DFT results

| Formula | Symmetry | Case | Functional | Remark | Result |
|---|---|---|---|---|---|
| Ta2WVS8 | P3m1 | Sb substituting for S (site 6 of 8), 1 in 24 | r2SCAN+D3(BJ) | doubtful | average DOS within approximately ±0.4 eV of the Fermi level 0.429 states/eV per atom; near-E_F spin polarization -19.28 %; net magnetic moment of the simulation cell (spin only) 7.289 μB |
| Fe₃CoP₄ | Pm | - | MGGAC | - | average DOS within approximately ±0.4 eV of the Fermi level 0.312 states/eV per atom; near-E_F spin polarization -14.65 %; maximum site-projected spin moment 0.753 μB |
| ScFeAl₅ | P4/mmm | - | SCAN | - | average DOS within approximately ±0.4 eV of the Fermi level 0.418 states/eV per atom |
| Ru₂AlP(100) slab | Cmcm | 7.7 Å thick film | r2SCAN meta-GGA | - | mean nearest-neighbour distance 2.317 angstrom; slab thickness between the outermost nuclei 6.681 angstrom; smallest interatomic separation 2.201 angstrom |